Calculated properties

| Compound | Symmetry | Case | Theory | Remark | Φ [eV] |
|---|---|---|---|---|---|
| MoSi$_{2}$ | I4/mmm | freestanding 0.78 nm (001) film, atomic layers: 6, termination: Si on Mo (both surfaces), as-cut outer layer spacing: 1.29 Å | RPBE on rescaled r2SCAN geometries | this method missed its lab check on elements' work functions | 4.40 |